According to r2SCAN+rVV10, Cs₄Ga₂S₅ (space group P1̄) has a m*_h (10° off [11̄0]) of 6.5 mₑ, a hole band mass in a direction inclined at 7° to [001] of 15 mₑ and a m*_h (23° off [110]) of 33 mₑ.

At the DFT (r2SCAN) level, Zn₃TeS₂ (space group Cc) shows a m_h at 7° to the (001) plane normal of 0.27 mₑ, an effective mass of holes at 7° to the a-axis of 1.9 mₑ and a hole mass along the b-axis of 2.3 mₑ.

According to r2SCAN+rVV10, AgCuCdGeSe₄ (space group I4̄) has an in-plane (ab) hole effective mass of 0.68 mₑ and an effective mass of holes in the c direction of 0.64 mₑ.

According to r2SCAN+rVV10, BiAs₂S₄ (space group P1) has a m*_h (23° off [110]) of 0.98 mₑ, a m*_h (13° off [11̄1̄]) of 1.2 mₑ and a m*_h (21° off [011̄]) of 2.5 mₑ.